According to MACE-MPA-0 (machine-learned potential), Cu substituting for Co (site 1 of 2) in Y5Co2Si in Fmmm (1 in 8) has a substitution energy of 0.07 eV.
According to HSE, substitutional Bi on the Hg site (Bi<sub>Hg</sub>) (site 2 of 2) in Hg<sub>2</sub>SiS<sub>4</sub> in I-4 (substitution level 1/10) (remark: doubtful: it includes the strain energy of another functional's geometry) has a substitution energy of 1.95 eV.
At the r²SCAN level, substitutional Hf on the Co site (Hf<sub>Co</sub>) in B20 cobalt monosilicide in P2<sub>1</sub>3 (substitution level 1/16) shows a substitution energy of 3.11 eV.
At the mBEEF level, substitutional Hf on the Zr site (Hf<sub>Zr</sub>) in ZrTi<sub>2</sub>N<sub>3</sub> in P-3m1 (substitution level 1/8) (remark: doubtful: it includes the strain energy of another functional's geometry) shows a substitution energy of -0.06 eV.
According to HSE06+D3(BJ), Se substituting for S (site 2 of 2) in Al2S2ClBr in Cm (1 in 12) has a substitution energy of 0.57 eV.
According to mBEEF, Hf substituting for Sc in Sc2InAlN4 in Cmmm (1 in 8) (remark: doubtful: it includes the strain energy of another functional's geometry) has a substitution energy of 0.66 eV.
According to rev-vdW-DF2, substitutional Zr on the Hf site (Zr<sub>Hf</sub>) in HfPd<sub>2</sub>Ag in P4/mmm (substitution level 1/8) (remark: doubtful: it includes the strain energy of another functional's geometry) has a substitution energy of 0.25 eV.
According to GGA-PBEsol, Ni substituting for Si in CaIrAl4Si2 in P4/mmm (1 in 8) has a substitution energy of -0.58 eV.
According to optB88-vdW, substitutional I on the Te site (I<sub>Te</sub>) (site 1 of 3) in Hg<sub>6</sub>SSe<sub>2</sub>Te<sub>3</sub> in P1 (substitution level 1/9) (remark: doubtful: it includes the strain energy of another functional's geometry) has a substitution energy of -0.56 eV.
According to MACE-MPA-0 (machine-learned potential), substitutional As on the N site (As<sub>N</sub>) in Lu<sub>2</sub>C<sub>3</sub>N<sub>6</sub> in R32 (substitution level 1/18) has a substitution energy of 2.69 eV.
According to r²SCAN, substitutional Se on the Sb site (Se<sub>Sb</sub>) (site 1 of 3) in Al<sub>6</sub>P<sub>2</sub>AsSb<sub>3</sub> in P3m1 (substitution level 1/12) (remark: doubtful) has a substitution energy of -0.45 eV.
At the GGA-PBEsol level, substitutional Mo on the Ta site (Mo<sub>Ta</sub>) in TaRh in P4/nmm (substitution level 1/16) shows a substitution energy of 0.74 eV.